First-principles data

Crystal & Space group & System & Theory & Calculated electronic band gap [eV] & experiment \\
\hline
BaFeSi3 & I4mm & - & hybrid DFT (HSE06) & 0.00 & - \\
CaPb intermetallic & #123 & (110) slab, film 15.1 angstroms in thickness & DFT-LDA & 0.00 & - \\
MnFe2Ni4Ga & Amm2 & - & hybrid DFT (HSE06) & 0.00 & - \\
1T-PtS$_2$ & #164 & - & HSE06+D3 & 1.33 & band gap 0.95 eV \\
BaAlSiF(100) surface & #129 & film 8.4 angstroms in thickness & hybrid DFT (HSE06) & 0.51 & - \\
HgZnTe$_2$ (mercury zinc telluride) & #33 & - & hybrid DFT (HSE06) & 1.00 & - \\
Au$_2$Ag$_3$Zn$_6$ intermetallic & - & slab model of the (001) surface, film thickness ~10 Å, plane indexed on the ordered lattice & DFT (r2SCAN) & 0.00 & - \\
BaGa$_3$Al intermetallic & #107 & (100) slab, film 11.4 angstroms in thickness & hybrid DFT (HSE06) & 0.00 & - \\
Zr$_2$TaAu$_2$ intermetallic & #139 & - & hybrid DFT (HSE06) & 0.00 & - \\
PbSn$_3$Te$_4$ (lead tin telluride) & #65 & - & DFT (PBEsol) & 0.00 & - \\
Fe2Ge & I4/mmm & (101) surface, 11.3 Å film & HISS & 0.00 & - \\
Ti$_2$Ru$_6$B (titanium ruthenium boride) & #225 & - & hybrid DFT (HSE06) & 0.00 & - \\
MgY$_2$Sc intermetallic & #99 & (110) slab, film 14.9 angstroms in thickness & hybrid DFT (HSE06) & 0.00 & - \\
WFePt$_2$ intermetallic & #123 & (110) slab, film 7.7 angstroms in thickness & PBEsol+DMFT & 0.00 & - \\
TiRhZn & P-3m1 & (11-20) surface, 8.7 Å film & hybrid DFT (HSE06) & 0.00 & - \\
WHg2TlF6 & Immm & - & HISS & 0.00 & - \\